We ran DFT (r2SCAN) on an O atom (bonded to 1 In, 1 Ga and 1 Zn; 3.72 Å from the defect) at interstitial H (charge +1; as a hydroxyl; nearest metals Ga at 2.4 Å, Ga at 2.6 Å, In at 2.7 Å, In at 2.8 Å and In at 2.8 Å) in InGaZnO₄ with an amorphous structure (remark: not checked against measurements; a learned potential made the glass; without the cell's charged background, about 0.2 eV higher per unit of positive charge; with the core hole its sign may differ) and found that its initial-state O 1s binding-energy shift (relative to its element's mean in the defect-free film) is 0.01 eV and its initial-state O 1s binding-energy shift (relative to the same atom without the defect) is 0.09 eV.